Simulation summary

Formula, Symmetry, System, Functional, Remark, Result, experimental value
Bi3Ga2In, No. 156, (10-10)-plane biaxial strain: +0.75%, PET-OMAD-S (machine-learned potential), -, energy difference ΔE with respect to the unstrained lattice 0.649 meV atom⁻¹; direction-averaged in-plane stress σip (positive for tension) 0.438 GPa, -
titanium disulfide (TiS2), No. 164, +1.5% axial strain in the [11-20] direction, LDA, doubtful, DOS near EF (about ±0.2 eV) 0.197 states/eV per atom, -
Si3GeSn2, No. 156, -, PBEsol, -, DOS near EF (about ±0.2 eV) 0.247 states/eV per atom, -
WHfSi2O8, Imm2, +2% biaxial strain in the (001) plane, r2SCAN, -, a-axis length 6.348 Å; lattice parameter b 6.368 Å; c-axis lattice parameter 5.971 Å; calculated density 7.519 g/cm^3; mean nearest-neighbour (NN) spacing 1.806 Å; minimum first-shell distance around Hf 2.020 Å, -
Sn3C5, No. 215, -, PBEsol, doubtful, DOS near EF (about ±0.2 eV) 0.133 states/eV per atom, -
zinc-blende scandium nitride, -, -, WC, -, calculated bandgap energy 2.4 eV, ScN (Fm-3m): band gap 0.9 eV
Sn3Ge4Si3, No. 8, (11-20)-plane biaxial strain: +1%, vdW-DF-C09, -, energy difference ΔE with respect to the unstrained lattice 2.115 meV atom⁻¹; direction-averaged in-plane stress σip (positive for tension) 1.270 GPa, -
YLuO3, No. 156, -, LDA, -, Debye temperature derived from elastic moduli 380.5 K, -
SnHfO4, No. 65, "(001) in-plane biaxial strain of +2.4%, no out-of-plane cell relaxation", PBEsol, -, mean nearest-neighbour (NN) spacing 2.091 Å; minimum first-shell distance around Sn 2.100 Å; distance from Sn to its farthest first-shell neighbor 2.132 Å, -
ZnMgSe2, No. 156, "P3m1 ordering, 25% unlike pairs", PBE, -, a-axis length 4.139 Å; c-axis lattice parameter 13.58 Å; calculated density 4.083 g/cm^3; mean nearest-neighbour (NN) spacing 2.516 Å, -
HfTiO4, No. 65, in the unit cell of SnHfO4, revTPSS, -, calculated lowest direct bandgap 2.078 eV, -
aluminum nitride (AlN), -, -, RPBE, -, direction-averaged optical dielectric constant 4.485; static refractive index n(0) averaged over directions 2.118; ne − no 0.054, "electronic permittivity 4.6, refractive index 2.15 (at 413.3 nm)"
Al8P3As5, No. 3, -, PBEsol, -, electron effective mass 0.30 m_e, -
Hg6ZnSeTe6, R3m, +2% uniaxial strain along [0001], optB88-vdW, -, cell volume per atom 35 Å³ per atom, -
Sb2STe2, -, "sheet, +2.25% in-plane biaxial strain", HSE06@PBE, doubtful, VBM depth below vacuum 6.0 eV, -
GaInCoLa, No. 65, -, vdW-DF, -, DOS near EF (about ±0.2 eV) 0.991 states/eV per atom, -
yttrium tantalate (YTaO4), No. 4, (001)-plane biaxial strain: -2%, PBEsol, -, harmonic mean of the directional hole effective masses 1.753 m_e; direction-averaged in-plane stress σip (positive for tension) -7.411 GPa, -
Ga3N2P, No. 156, -, PBEsol, -, DOS near EF (about ±0.4 eV) 0.066 states/eV per atom, -
MoW3S4Se4, No. 8, under +3% shear between [001] and [010], PBE+D3(BJ), -, mean nearest-neighbour (NN) spacing 2.440 Å; minimum first-shell distance around Se 2.514 Å; distance from Se to its farthest first-shell neighbor 2.543 Å, -
WTaN2, No. 25, "Pmm2 ordering, 17% unlike pairs", optB86b-vdW, doubtful: it includes the strain energy of another functional's geometry, "E − E(Pmm2 order, 33% unlike pairs) 2.679 meV atom⁻¹", -
NiFeB2, No. 8, -, PBEsol, -, DOS near EF (about ±0.4 eV) 0.474 states/eV per atom; spin polarization near the Fermi level -4.23 %; maximum local spin moment 0.123 Bohr magnetons; energy difference ΔE with respect to the Pmn21 ordered configuration -0.279 meV atom⁻¹, -
TiZr2HfO8, No. 21, -, rev-vdW-DF2, -, electron effective mass 0.84 m_e, -
VTaN2, No. 123, under 2.5 GPa pressure, PBE, -, DOS near EF (about ±0.2 eV) 0.752 states/eV per atom; Fermi velocity averaged over the Fermi surface 4.782 10⁵ m/s, -
Sr2MnO4, I4/mmm, -, r2SCAN, -, a-axis length 3.787 Å; c-axis lattice parameter 12.52 Å; calculated density 5.442 g/cm^3; mean nearest-neighbour (NN) spacing 2.084 Å, "a = 3.787, c = 12.496 Å (β, K2NiF4 type, data taken at 300 and 4.2 K, neutron powder diffraction)"
BiK2SbF12, No. 65, +1.5% axial strain in the [100] direction, PET-OMAD-S (machine-learned potential), -, energy difference ΔE with respect to the unstrained lattice 0.262 meV atom⁻¹; uniaxial tensile stress (negative in compression) 0.320 GPa, -
A15 Mo3Ga, Pm-3n, +1.5% biaxial strain in the (001) plane, PBE, -, calculated density 9.512 g/cm^3; mean nearest-neighbour (NN) spacing 2.562 Å; minimum first-shell distance around Ga 2.765 Å; distance from Ga to its farthest first-shell neighbor 2.815 Å; out-of-plane strain normal to (001) -0.883 %, -
Al2PAs, No. 160, -, revPBE, -, electron effective mass 0.32 m_e, -
Fe2BiTiO6, No. 146, "(0001) in-plane biaxial strain of +2%, no out-of-plane cell relaxation", MACE-MPA-0 (machine-learned potential), -, energy difference ΔE with respect to the unstrained lattice 9.961 meV atom⁻¹; direction-averaged in-plane stress σip (positive for tension) 6.514 GPa, -
zirconium tetraiodide (ZrI4), No. 215, (001)-plane biaxial strain: +1%, mBJ, doubtful, harmonic mean of the directional hole effective masses 1.728 m_e, -
Bi2Sn6AuCu, No. 5, -, MACE-MPA-0 (machine-learned potential), without LO-TO splitting, highest optical phonon frequency at Γ 129 cm⁻¹, -
Ge3Ta5C5Sn3, No. 156, -, rSCAN, -, DOS near EF (about ±0.4 eV) 0.504 states/eV per atom, -
BeSc2P2Se, P-6m2, -, PET-OMat-S (machine-learned potential), -, cell volume per atom 22 Å³ per atom, -